Computed values

When PbPuCl6 [R-3] is calculated with r²SCAN+rVV10, the CBM effective mass is 31.00 m₀.

When AgTiTeO6 [C2/c] is calculated with r2SCAN, the CBM effective mass is 2.10 m₀.

We ran r²SCAN+U on brownmillerite Sr2MnGaO5 and found that its CBM effective mass is 0.60 m₀.

We ran r²SCAN+U on CrVO3 [P1] and found that its CBM effective mass is 13.00 m₀.

When Y2AmF8 [C2/m] is calculated with r2SCAN, the CBM effective mass is 0.64 m₀.

When CaAg2SnBr6 [R-3] is calculated with r²SCAN+rVV10, the CBM effective mass is 0.79 m₀.

When C16H16ClNO3 [P21] is calculated with r²SCAN+rVV10, the CBM effective mass is 9.60 m₀.

When K3TbBi2Te6 [C2/m] is calculated with r²SCAN+rVV10, the CBM effective mass is 0.46 m₀.

We ran r²SCAN+U+rVV10 on SnV3Br8 [R-3m] and found that its CBM effective mass is 3.90 m₀.

When FeSe3O9 [Cc] is calculated with r²SCAN+U, the CBM effective mass is 5.10 m₀.

We ran r²SCAN+rVV10 on CsSb4O6Br [P6/mmm] and found that its CBM effective mass is 0.81 m₀.

We ran r2SCAN on Sr2Cu2HfS5 [C2/m] and found that its CBM effective mass is 0.52 m₀.

We ran r2SCAN on Li2Cu4S3 [C2/m] and found that its CBM effective mass is 1.20 m₀.

We ran r2SCAN on Cd2PaPuO8 [Cmmm] and found that its CBM effective mass is 25.00 m₀.

We ran r²SCAN+U on RbTl2UCl6 [R3] and found that its CBM effective mass is 1.50 m₀.

We ran r²SCAN+rVV10 on Cs2Dy2HfS6 [C2/m] and found that its CBM effective mass is 0.64 m₀.